Calculations on a free-standing 0.95 nm diameter [001] nanowire of titanium disilicide (TiSi2) [Cmcm, #63] (18 atoms per repeat, as Ti6Si12, 300 K, current along the wire) with RPBE on rescaled r²SCAN geometries (remark: not checked against measurements; its moments gain little, and may vanish with more k-points) yield a ballistic conductance of 3.81 G₀, a ballistic conductance per cross-sectional area of 0.404 ×10¹⁵ S/m², a ratio to the bulk's ballistic conductance per area of 1.11 and a ratio to the bulk's conductivity (at the same constant relaxation time) of 0.588. With HSE06, we obtain for Al on As's site in zinc-blende AlAs [F-43m] (net spin 0 μB at charge +4 and 1 μB at charge +3) (remark: one charge is never the lowest (negative U); such values missed their lab check) a relaxation energy (charge +4, from the geometry of charge +3) of 0.51 eV, a Huang Rhys factor (charge +4, from the geometry of charge +3) of 26, an effective phonon energy (charge +4, along the +4/+3 configuration coordinate) of 19 meV, a relaxation energy (charge +3, from the geometry of charge +4) of 0.48 eV, a Huang Rhys factor (charge +3, from the geometry of charge +4) of 27 and an effective phonon energy (charge +3, along the +4/+3 configuration coordinate) of 17 meV. With r²SCAN-D4//ωB97X-D3(BJ), we obtain for the gas-phase dissociative electron attachment e⁻ + YEt2(OH) → YEt(OH) + C2H5⁻ (remark: not checked against measurements) a thermochemical threshold energy at 0 K of 2.93 eV. Calculations on the reaction CuI* → Cu* + I* on Al-terminated θ-CuAl2(001) precovered with 15.7 Al per nm² (1.46 nm² cell) with rev-vdW-DF2 (remark: this method puts whole depositions too far uphill; the surface itself rearranges; it may split as it lands; an adsorbed state may be short-lived) yield a reaction energy (each species adsorbed separately) of -0.15 eV. With r²SCAN + T-matrix and Boltzmann transport, we obtain for a hydrogen interstitial in zinc-blende aluminium antimonide (charge +1, no free-carrier scattering, 1e20 defects/cm³) (remark: this method missed its lab check on dopants that give free carriers; the defect's scattering is probably a little low; rough, as an atom is too loosely held to be harmonic) a lattice thermal conductivity at 300 K (free paths limited by boundaries to 20 nm) of 5.11 W/(m K), a lattice thermal conductivity at 300 K (free paths limited by boundaries to 100 nm) of 12.3 W/(m K) and a lattice thermal conductivity at 300 K (free paths limited by boundaries to 1000 nm) of 25.2 W/(m K). With HSE06-D3(BJ)//r²SCAN+rVV10, we obtain for the reaction O-H* + AlMe3 → O-AlMe2* + CH4 (first ligand exchange) on hydroxylated bixbyite Y2O3(111) (3.1 bridging OH nm⁻²) (1.94 nm² cell) (remark: not checked against measurements) an adsorption energy before reaction (negative if bound) of -2.93 eV, a reaction energy (from the separated reactants to the separated products) of -2.08 eV, a reaction energy (from the separated reactants to the separated products, at the best site found) of -2.90 eV, a reaction energy (from the separated reactants to the adsorbed products, before desorption) of -2.30 eV and a desorption energy of the gaseous product of 0.22 eV. With binary-encounter-Bethe (BEB) theory on G0W0 levels//ωB97X-D3(BJ), we obtain for gaseous GaCl2(hfac) (name: dichloro(hexafluoroacetylacetonato)gallium) (remark: not checked against measurements) a total electron-impact ionization cross section at 12 eV of 0.0994 Å², a total electron-impact ionization cross section at 15 eV of 1.72 Å², a total electron-impact ionization cross section at 20 eV of 5.78 Å², a total electron-impact ionization cross section at 30 eV of 13.6 Å², a total electron-impact ionization cross section at 50 eV of 21.7 Å² and a total electron-impact ionization cross section at 70 eV of 24.7 Å². Calculations on the reaction Cu(P(CH3)3)(acac)* + O* → Cu(P(CH3)3)* + CH3C(O)2CHC(CH3)O* on Cu(111) (acac: acetylacetonate) with RPBE//rev-vdW-DF2 (remark: the saddle is only one stage's, and another may be higher; DFT didn't follow the whole path) yield an activation barrier from the separately adsorbed reactants of 1.10 eV.